crystal; functional; remark; result
dissociation step *CCCHCHCHCC → *CHCHCC + *CHCC on the (110) facet of Mo; rev-vdW-DF2; this method missed its lab check; transition-state energy relative to the adsorbed reactant 1.13 eV
the reaction Ir(CH2CHCH2)(CO)3* → Ir(CH2CHCH2)(CO)2* + CO* on Al/Ir-terminated IrAl(110); RPBE//rev-vdW-DF2; -; "transition-state energy relative to the adsorbed reactant 0.48 eV; TS energy vs. gas-phase reactant -1.21 eV"